[HSE] HfZr3Co4Pd4In4 (P-43m, #215), on the lattice of HfZr3Co4Ni4In4: DOS within ~0.4 eV of E_F = 0.190 states/eV per atom, DOS spin polarization near E_F = 50.30 %, largest local magnetic moment (spin contribution) = 1.864 Bohr magnetons
[LDA] NbSn3S3Se5 (Pm, #6): DOS within ~0.4 eV of E_F = 0.228 states/eV per atom
[LDA] Au3Ga (Pnma): DOS within ~0.4 eV of E_F = 0.250 states/eV per atom
[GFN1-xTB (tight binding)] Ge7Si6C3 (R3m), at 6 GPa: DOS within ~0.4 eV of E_F = 0.124 states/eV per atom
[HSE] Ta3Y2S6 (R32): DOS within ~0.4 eV of E_F = 0.517 states/eV per atom
[HISS] MgPd2 (Pnma): DOS within ~0.4 eV of E_F = 0.162 states/eV per atom
[r2SCAN+rVV10] Ba3Sr2CaPd3Ag3 (C2), -2% biaxial strain in the (100) plane: DOS within ~0.4 eV of E_F = 0.485 states/eV per atom, energy difference ΔE with respect to the unstrained lattice = 5.248 meV atom⁻¹, half-trace of the in-plane stress tensor (compression negative) = -1.462 GPa
[TASK] Zr2Pt2Se5Te3 (P3m1), +2.4% biaxial strain in the (0001) plane: DOS within ~0.4 eV of E_F = 0.281 states/eV per atom
[HSEsol] Sc4CoNi3Ga8 (Cm, #8): DOS within ~0.4 eV of E_F = 0.386 states/eV per atom
[r²SCAN] TaTcIrAl (P4/nmm, #129) (remark: doubtful): DOS within ~0.4 eV of E_F = 0.244 states/eV per atom
[r2SCAN+D3(BJ)-ATM] BaSrPdAg3Ga4 (I212121, #24), +4.5% uniaxial strain along [001], other dimensions held: DOS within ~0.4 eV of E_F = 0.506 states/eV per atom
[AM05] TiAg (P4/mmm, #123): DOS within ~0.4 eV of E_F = 1.237 states/eV per atom